Compound  Space group  System  Method  Remark  Result
La at an Zr site in a-Zr₄₁Si₁₁N₄₈  -  averaged over the different sites  PBEsol on r2SCAN geometries  not checked against measurements; a learned potential made the glass  substitutional defect formation energy (bulk La and bulk Zr reservoirs) 1.33 eV
the gas-phase insertion Sn(CH3)4 + SiF2 → Sn(SiF2CH3)(CH3)3  -  -  ωB97M-V//ωB97X-D3(BJ)  this method missed its lab check on activation energies  ΔH‡ (298 K, singlet path, vs. separated reactants) 82.6 kJ/mol
the reaction Ru(hfac)2(CO)2(g) + 2 AlH3(N(CH3)3)(g) → Ru(s) + 2 AlH2(hfac)(g) + 2 N(CH3)3(g) + 2 CO(g) + H2(g)  -  hfac: hexafluoroacetylacetonate  rev-vdW-DF2  this method missed its lab check, putting depositions too far uphill  reaction energy without zero-point or thermal corrections 0.03 eV; reaction Gibbs energy at 200 °C with all gaseous species at partial pressures of 1 bar -3.22 eV; reaction Gibbs energy at 300 °C with all gaseous species at partial pressures of 1 bar -3.83 eV; reaction Gibbs energy at 400 °C with all gaseous species at partial pressures of 1 bar -4.44 eV
Al(acac)I adsorbed on Al/Cu-terminated η2-CuAl(001) (axes b < c < a)  -  acac: acetylacetonate  optB88-vdW//rev-vdW-DF2  the same calculation in rev-vdW-DF2 missed its lab check  E_f [Al(s)/CH₄(g)/H₂O(g)/HI(g)/H₂(g) references] -0.24 eV
the reaction Mo(CH2CHCH2)Cp(CO)2(g) + 7 O2(g) → Mo(s) + 6 CO2(g) + 4 CO(g) + 5 H2(g)  -  -  r2SCAN+rVV10//rev-vdW-DF2  this method missed its lab check, putting depositions too far uphill  reaction energy without zero-point or thermal corrections -22.65 eV; reaction Gibbs energy at 200 °C with all gaseous species at partial pressures of 1 bar -27.86 eV; reaction Gibbs energy at 300 °C with all gaseous species at partial pressures of 1 bar -28.76 eV; reaction Gibbs energy at 400 °C with all gaseous species at partial pressures of 1 bar -29.67 eV
RuAl(110)/FE-Hf₀.₅Zr₀.₅O₂(001) (Pca2_1)/RuAl(110) junction at zero bias (short circuit)  -  8 cation planes thick, ordered alloy, CsCl-type RuAl strained to fit the film, abrupt single-domain model, polarization counted from cubic fluorite, with 1 O added for each outermost cation at its top interface, polarized toward the top interface, at the interface that the polarization points toward  r2SCAN+rVV10  not checked against measurements; the film reconstructed here  areal density of Zr(film)–Al(electrode) contacts 6.3 per nm²; shortest contact distance between film Zr and electrode Al atoms 2.96 Å; average Zr(film)–Al(electrode) bond length 3.20 Å; areal density of Hf(film)–Ru(electrode) contacts 3.8 per nm²; shortest contact distance between film Hf and electrode Ru atoms 3.01 Å; average Hf(film)–Ru(electrode) bond length 3.20 Å
amorphous In-Ga oxide (In:Ga = 1:2)  -  O atom (neighbours Ga at 1.81 Å (which has 4 O), Ga at 1.95 Å (5 O), In at 2.22 Å (6 O); 2.66 Å from the defect) at an O vacancy (charge 0; the missing O was bonded to 1 In and 3 Ga; nearest metals Ga at 1.6 Å, Ga at 1.7 Å, Ga at 2.3 Å, In at 2.7 Å and Ga at 3.2 Å)  r2SCAN ΔSCF  not checked against measurements; a learned potential made the glass  O 1s core-level binding energy shift relative to the O average in the defect-free film -0.12 eV
amorphous Ga2O3  -  Ga atom (neighbours O at 1.86, 1.87, 1.88 and 1.98 Å; H at 1.97 Å; nearest metal Ga at 2.91 Å; 1.97 Å from the defect) at an O vacancy holding one H (charge 0; as H on metal; the missing O was bonded to 3 Ga; nearest metals Ga at 1.5 Å, Ga at 1.7 Å, Ga at 2.7 Å, Ga at 2.8 Å and Ga at 3.4 Å)  r²SCAN  not checked against measurements; a learned potential made the glass; this method's Ga and In couplings were 30 to 70% too small in two measured radicals; the isotropic part lacks core polarization; this form is never the stable one in HSE06  Ga-69 isotropic HFCC 207 MHz; smallest-magnitude ⁶⁹Ga A-tensor principal value 195 MHz; ⁶⁹Ga hyperfine principal value (intermediate in magnitude) 198 MHz; largest-magnitude ⁶⁹Ga A-tensor principal component 227 MHz
hydroxylated rutile SnO2(110), with 4.7 terminal OH and 4.7 bridging OH per nm²  -  C atom (in CHO2; bonded to H and 2 O) of the adsorbed product of the step OH* + HCOOH → O2CH* + H2O, coverage 0.78 per nm²  HSE06 ΔSCF on r2SCAN+rVV10 geometries  not checked against measurements; the product may have lower forms; less sure, as electrons probably drifted into a level that the hole pulls down  shift in carbon 1s binding energy from that of carbon bonded to H and 2 O in HCOOH vapour -1.66 eV
bare InAs(110)  -  etch step *InBr2 + HBr(g) → *InBr2-Br + H (on 1 Br) (HBr splitting its H-Br bond; once the site has reacted with 2 HBr), 1.57 nm² cell  r2SCAN+rVV10  the reference surface relaxed to a lower form; the saddle covers only a later part of the step; the site starts with other ligands than the equation's; so low a frequency is only rough  lower limit on the imaginary-mode frequency νi at the saddle point 49 cm-1
metallic rhodium (Rh)  Fm3̄m, #225  W impurity on the (111) surface, unreconstructed stepped (332) surface, 12.3 Å wide terraces, close-packed B steps with triangular microfacets, one step-edge Rh replaced by W every 8.0 Å along the edge  PBEsol  -  W magnetic moment 0.0 Bohr magnetons
hafnium diboride (HfB₂)  P6/mmm, #191  silver dopant on a boron site, chemical-potential range limited by precipitation of the pure elements or by vacancies forming spontaneously, without other compounds as competing phases  RPBE on r2SCAN geometries  not checked against measurements; may not be converged with the cell's size  defect formation energy of dissolved Ag, Hf-rich chemical potentials, bulk Ag reference 4.39 eV; defect formation energy of dissolved Ag, B-rich chemical potentials, bulk Ag reference 5.86 eV
rutile titanium(IV) oxide  P4₂/mnm, #136  osmium dopant on a titanium site, charge +2, spin 1, about C2h symmetry, nucleus: Ti with 6 O at 1.92 to 2.01 Å, 3.6 Å from the atom with the most spin, mean of 2 alike  HSE06  hardly checked against measurements for such a metal  principal titanium-47 hyperfine parameter closest to zero -0.85 MHz; principal titanium-47 hyperfine parameter of intermediate magnitude -0.93 MHz; principal value of A(⁴⁷Ti) with the largest magnitude -1.51 MHz; a_iso^core(⁴⁷Ti) 0.20 MHz
bare (001) surface of C54-TiSi₂  -  C atom (bonded to 3 H and N, and to Ti of the surface; one of 2 alike) of intact adsorbed Ta(NMe2)5, surface coverage 0.64 nm⁻²  r2SCAN ΔSCF on r2SCAN+rVV10 geometries  not checked against measurements; the thin slab distorts; the surface is metastable, as it has a lower form; at best metastable, as a reacted form is lower  C 1s BE shift (adsorbate-free surface WF added, ref. C bonded to 3 H and N in PDMAT gas) -1.01 eV; initial-state part of the C 1s shift (relative to C bonded to 3 H and N in gaseous Ta(NMe2)5, after adding the adsorbate-free surface's work function) 1.19 eV; final-state (screening) part of the C 1s shift (relative to C bonded to 3 H and N in gaseous Ta(NMe2)5, after adding the adsorbate-free surface's work function) -2.20 eV
aqueous Si-O scission with H₃PO₄ as the etching species (SiF₃-OSiH₃ cluster for SiO₂)  -  extra explicit waters: 3, etchant: 1 M, mechanism: associative  ωB97M-V/SMD//B3LYP-D4  this method missed its lab check  ΔG of the first intermediate (adduct) vs. separated reactants at 25 °C 10.6 kJ/mol
planar-constrained hexagonal h-GaN with 6.25% of the cations replaced by Mg and 2.08% by Mo  -  zero pressure, one Ga₄₄Mg₃MoN₄₈ SQS  HSE06 on r2SCAN+rVV10 geometries  not checked against measurements  ΔE vs. wurtzite (B4) 415.0 meV per formula unit